DFT results

According to r²SCAN ΔSCF on r²SCAN+rVV10 geometries, an S atom (in CH3O3S, which has no bond to the surface; bonded to 3 O and C) of reacted MeSO3H (split into CH3O3S (with no bond to the surface) and H (on N)) on TiN(111), with a full layer of NH in the places of the next N (coverage 1.08 per nm²) (remark: not checked against measurements; an idealized termination; other products may be lower) has an initial-state part of the S 2p3/2 shift (relative to S bonded to 3 O and C in gaseous MeSO3H, after adding the adsorbate-free surface's work function) of -2.86 eV.